am-InGaZnO4, In atom (with a share of the trapped electrons; neighbours O at 2.16, 2.16, 2.21 and 2.28 Å; nearest metal In at 3.07 Å; 2.03 Å from the defect) at an O vacancy (charge 0; the missing O was bonded to 3 In and 1 Ga; nearest metals In at 1.8 Å, In at 2.0 Å, In at 2.2 Å, Ga at 2.4 Å and Ga at 3.3 Å) by DFT-r2SCAN (remark: not checked against measurements; a learned potential made the glass; with the core hole its sign may differ) -> In 1s BE shift (initial state only) vs. mean In BE of the defect-free film 0.25 eV, initial-state In 1s core-level binding energy shift relative to the same atom in the defect-free structure 0.30 eV